First-principles data

| formula | symmetry | system | method | remark | energy relative to the P6̄m2 ordering with 0% unlike pairs [meV/atom] |
|---|---|---|---|---|---|
| TiSSe | P-6m2 | P-6m2 order with 50% unlike pairs | PET-OMAD-S (machine-learned potential) | doubtful: it includes the strain energy of another functional's geometry | -3.838 |